DFT results

When PaFeRbO5 [#15] is calculated with r²SCAN+U, the enthalpy of formation is -2.5 eV per atom.